Simulation summary

r²SCAN+rVV10 gives Al(100) + 3.1 I/nm² (adsorbed on the bare surface) (1.27 nm² supercell) (remark: a rebuilt layer, which a real surface needn't reach) an average Bader atomic charge before the modification, for lifted surface Al bonded to 1 of the added I of 0.00 e, a pre-modification mean bond distance of intact back bonds to Al for lifted surface Al coordinated by 1 added I of 2.821 Å and an avg. d(Al–Al) of intact backbonds after modification (lifted surface Al bound to 1 added I) of 2.656 Å.
r2SCAN predicts that a nearest-neighbor P$_{In}$–Mg$_{In}$ pair in InP (indium(III) phosphide) (charge -1, C1 symmetry, local vibrational mode: the 11th highest of 14 found about its light atoms, in a phonon gap) (remark: further local modes may be missing) has a proportion of the vibrational mode's kinetic energy localised on the phosphorus of the defect of 0.59, a proportion of the vibrational mode's kinetic energy localised on the magnesium of the defect of 0.09, an E$_{kin}$(atom)/E$_{kin}$(mode) for one P at 2.23 Å from the defect P of 0.08, an E$_{kin}$(atom)/E$_{kin}$(mode) for one P at 2.28 Å from the defect P of 0.02, a kinetic energy distribution (KED) fraction for one phosphorus atom 2.51 Å from the defect's magnesium of 0.02 and an angle between ⟨111⟩ and the displacement of the defect P atom of 6 deg.
PBEsol ΔSCF on HSE06 geometries gives a Ge atom (bonded to 3 Si at 2.37 to 2.40 Å and 1 Ge at 2.44 Å; 3.9 Å from the defect's centre; 4.9 Å into the Si0.5Ge0.5 from the interface) at a Ge vacancy (charge 0; 2.1 Å into the Si0.5Ge0.5 from the interface) in a stack of commensurately grown Si$_{0.5}$Ge$_{0.5}$ on the (001) surface of silicon (remark: atoms' shifts narrowly missed their lab check; one small model of the interface) a Ge 2p CLS vs. the mean BE in the defect-free Si$_{0.5}$Ge$_{0.5}$ interior of -0.13 eV, a Ge 2p initial-state shift with respect to the average binding energy in the interior of the Si$_{0.5}$Ge$_{0.5}$ without the defect of -0.09 eV and a contribution of final-state effects to the germanium 2p XPS peak shift from the mean position inside the Si$_{0.5}$Ge$_{0.5}$ without the defect of -0.04 eV.
one-shot HSE06 on r²SCAN+rVV10 orbitals and geometries gives a Pca2_1 Hf$_{0.5}$Zr$_{0.5}$O$_{2}$ (011) slab in vacuum (8 cation layers) (polar c axis, alternating Hf and Zr planes, 1×2 supercell, 1 F⁻ adsorbed on the positive surface and 1 O replaced by F on the negative surface per 75 Å² cell) (remark: not checked against measurements; includes the effect of the field from its faces' net charge; the bare film is only metastable) a reaction energy ΔE$_{r}$ of the bare film with HF, releasing H$_{2}$O, per pair of charges placed on the faces (negative if exothermic) of -4.494 eV.
r²SCAN+rVV10 predicts that Pca2₁ Hf$_{0.5}$Zr$_{0.5}$O$_{2}$ with Y on 6.25% and Ta on 6.25% of the cation sites ((001) film, in-plane biaxial strain -2%, a single quasi-random Hf$_{14}$Zr$_{14}$Y$_{2}$Ta$_{2}$O$_{64}$ configuration) has a ⟨δ$_{polar}$⟩ of the anions from fluorite sites of 0.300 Å.
r²SCAN on HSE06 geometries gives a nearest-neighbor Sc$_{Zr}$–Cl$_{O}$ pair in monoclinic zirconium oxide (P2$_{1}$/c, No. 14) (charge -1, spin 1/2, on the O site with 3 Zr at a mean 2.09 Å, about C1 symmetry, nucleus: Zr with 7 O at 2.03 to 2.30 Å, 4.0 Å from the atom with the most spin) (remark: hardly checked against measurements for such a metal; much of the isotropic part may be the PAW potential's error; the isotropic part is numerically unsure by about 3 MHz; the orbital term is left out, and may be large; the isotropic part lacks core polarization; in a test radical the isotropic part was over 25% off the all-electron value) an isotropic component of the ⁹¹Zr hyperfine tensor of 4.94 MHz.
harmonic transition-state theory on rev-vdW-DF2 predicts that the reaction Mo(CH2CHCH2)Cp(CO)2* → Mo(CH2CHCH2)Cp(CO)* + CO* on Mo(321) precovered with 6.6 CO per nm² (1.67 nm² cell) (remark: this method missed its lab check on clean surfaces' barriers; an adsorbate's ring lies on the surface, and has nearly left its metal; the saddle has no imaginary mode on a rigid slab; the saddle is mainly another motion than the bond's breaking; may be too fast, as any rise to the separated fragments isn't counted) has a log10(k$_{1}$/s⁻¹), forward step, T = 200 °C of 10.1, a log10(k$_{1}$/s⁻¹), forward step, T = 300 °C of 10.6 and a log10(k$_{1}$/s⁻¹), forward step, T = 400 °C of 10.9.
r2SCAN gives a nearest-neighbor Zr$_{La}$–Ge$_{La}$ pair in hexagonal lanthanum(III) oxide (P$\bar{3}$m1, No. 164) (charge state +2) (remark: such values missed their lab check, which had only other elements) a ΔE$_{B}$(La 3d) relative to the perfect crystal (initial state, mean of 2 atoms 3.2 Å from the defect centre) of 0.49 eV.